Computed values

Q: What does HSE06+D3 give for Hf₃TiS₄Se₄ [Pm, #6]?
A: The computed band gap is 0.94 eV.

Task: estimate the HSE06 result for a Sb_Bi center (next to 6 Cu) in AuCu₅Sn₄Bi₂ [P3m1, #156] (substituted fraction x = 1/6).
Answer: density of states within about 0.4 eV of the Fermi level 0.349 states/eV per atom

Task: estimate the r2SCAN result for Mn substituting for Ir in NbIr [P4/mmm] (1 in 16).
Answer: lattice constant a 2.859 Å, lattice constant c 3.887 Å, mean distance from the doped site to its 12 nearest neighbours 2.861 Å and change in volume per atom 0.340 %

Task: estimate the LDA result for the (110) face of Ti₅CN₄ [I4/mmm, #139] (8.4 Å thick).
Answer: computed band gap 0.00 eV